Computed values

Calculations on a neutral Zn antisite on the As site (4-fold site) in Ba2Pd4ZnAs3 (No. 115) (30 atoms/cell) with r2SCAN yield an avg. 1NN radial relaxation around the defect (+ outward, − inward) of 0.065 Å and a largest displacement of a host atom of 0.096 Å. Calculations on a (010)-oriented surface of B19′ TiPd (film thickness 13.6 Å) with optB86b-vdW yield a density of states within about 0.2 eV of the Fermi energy of 1.347 states/eV per atom.